First-principles data

Cs2Co2Cl7 (C2/m) by HSE06 → size of the largest magnetic moment inside any cobalt atomic sphere 2.98 Bohr magnetons, size of the largest magnetic moment inside any chlorine atomic sphere 0.20 Bohr magnetons
HgTlK2Br5 (Cmc2_1) by r2SCAN+rVV10 → V_zz(Hg) -17.3 ×10²¹ V/m², EFG asymmetry parameter η at the Hg site 0.25, absolute value of eQV_zz/h at the mercury nucleus 162 MHz, highest ν_NQR(Hg) 82.0 MHz
WO3 (P-42_1m), Cl_O center, 4e site at (0.24, 0.74, 0.51), most favorable growth conditions for the defect by r2SCAN with HSE06 band edges (remark: further charges may be stable; The perfect crystal gains by a distortion that a defect or a carrier set off in another calculation, so it is probably unstable at 0 K, and these numbers are for the undistorted form) → defect formation energy at mid-gap -0.36 eV
tetragonal MnGa (001)/tetragonal NbAs (001) by r2SCAN+rVV10 (remark: the work of separation missed its lab check) → work of separation 2.83 J/m2
Au2Pd3Sc4 (C2/m) by r2SCAN → V_zz(Au) -9.40 ×10²¹ V/m², EFG asymmetry parameter η at the Au site 0.15, absolute value of eQV_zz/h at the gold nucleus 124 MHz, highest ν_NQR(Au) 62.4 MHz
a-TiO1.71N0.19 in contact with SiGe3 by r2SCAN (remark: a learned potential made the glass; this method failed its lab check) → density of the insulating layer 3.338 g/cm³, electronic contribution to the insulator's dielectric constant 4.990
La2YInO6 (P21/c), electrons by HSE06+SOC → (S²σ/τ)_max at T = 300 K 3.2 ×10¹⁰ W/(m K² s)
Pt4Rh4Nb (I4/mmm) by r2SCAN → V_zz(Pt) -1.94 ×10²¹ V/m², EFG asymmetry parameter η at the Pt site 0.33
AuPdNb (Pnma), 197Au Mössbauer spectroscopy by r2SCAN → ΔE_Q(Au) -0.35 mm/s, V_zz(Au) -3.04 ×10²¹ V/m², EFG asymmetry parameter η at the Au site 0.76
IrSrSbO6 (P-31c) by r2SCAN → absolute value of eQV_zz/h at the iridium nucleus 610 MHz, highest ν_NQR(Ir) 305 MHz
Ba2Si3O8 (P2_1), neutral V_Si center, lattice site 2a (0.15 0.93 0.89), μ_Si at the Si-rich limit by r2SCAN → formation energy before geometry optimization 15.57 eV, ΔM_tot 2 Bohr magnetons
AlGaS3 (Cmc2_1) by r2SCAN+rVV10 → r.m.s. amplitude of vibration of gallium parallel to the a axis at 298 K 0.084 Å, u_rms(Ga) along b at 298 K 0.114 Å, square root of the c-axis mean-square displacement (MSD) of Ga at 298 K 0.079 Å, r.m.s. amplitude of vibration of aluminum parallel to the a axis at 298 K 0.087 Å, u_rms(Al) along b at 298 K 0.103 Å, square root of the c-axis mean-square displacement (MSD) of Al at 298 K 0.088 Å